{"compound": "the reaction AlH3F* + RuOF3* → RuHOF3* + AlH2F* on Ru(0001)", "method": "harmonic transition-state theory on rev-vdW-DF2", "remark": "this method missed its lab check on barriers; the path may rise further; only an estimate, as no saddle converged", "log10 of the site-normalized forward rate constant in s⁻¹ at unit coverages, 200 °C": 2.6, "log10 of the site-normalized forward rate constant in s⁻¹ at unit coverages, 300 °C": 4.4, "log10 of the site-normalized forward rate constant in s⁻¹ at unit coverages, 400 °C": 5.7, "log10 of the reverse reaction rate per site in s⁻¹ at unit coverages and 300 °C": 8.2}
{"compound": "SiBr₂(CH₃)₂(ads) → SiBr(CH₃)₂(ads) + Br(ads) on the Mo(110) surface", "method": "harmonic transition-state theory on optB88-vdW//rev-vdW-DF2", "remark": "the same calculation in rev-vdW-DF2 missed its lab check on barriers; the barrier may be too low, as DFT didn't follow the whole path", "log10 of the rate constant of the forward reaction in s⁻¹ at 200 °C": 10.6, "log10 of the rate constant of the forward reaction in s⁻¹ at 300 °C": 10.9, "log10 of the rate constant of the forward reaction in s⁻¹ at 400 °C": 11.2, "log10 of the reverse reaction rate per site in s⁻¹ at unit coverages and 300 °C": 8.2, "log10 of the fraction of gas-phase collisions with the surface that lead to reaction at 300 °C": 0.0}
{"compound": "the reaction CH2C(O)CHC(CH2)O* → CH2C(O)CHC(CH)O* + H* on Rh(111) precovered with 6.0 CO per nm²", "system": "1.01 nm² cell", "method": "harmonic transition-state theory on optB88-vdW//rev-vdW-DF2", "remark": "the same calculation in rev-vdW-DF2 missed its lab check on clean surfaces' barriers", "log10 of the rate constant of the forward reaction in s⁻¹ at 200 °C": 1.2, "log10 of the rate constant of the forward reaction in s⁻¹ at 300 °C": 3.3, "log10 of the rate constant of the forward reaction in s⁻¹ at 400 °C": 4.8, "log10 of the reverse reaction rate per site in s⁻¹ at unit coverages and 300 °C": 6.9}
{"compound": "the reaction CH3CC(O)CCHCHC* → CH2CC(O)CCHCHC* + H* on Ir(111)", "method": "harmonic transition-state theory on RPBE//rev-vdW-DF2", "log10 of the rate constant of the forward reaction in s⁻¹ at 200 °C": 10.8, "log10 of the rate constant of the forward reaction in s⁻¹ at 300 °C": 11.3, "log10 of the rate constant of the forward reaction in s⁻¹ at 400 °C": 11.6, "log10 of the reverse reaction rate per site in s⁻¹ at unit coverages and 300 °C": 7.7}